Simulation summary

Formula & Symmetry & Method & Long-wave birefringence by independent particles & Long-wave refractive index by independent particles \\
\hline
hexagonal NbNaO$_2$ & P6$_3$/mmc, hexagonal & r²SCAN with independent particles and HSE06's gap, at long wavelengths & 0.938 & 2.70 \\